Calculated properties

Q: What does r²SCAN give for In2Al5P3Bi4 in R3m?
A: The heat of formation is -0.15 eV atom⁻¹.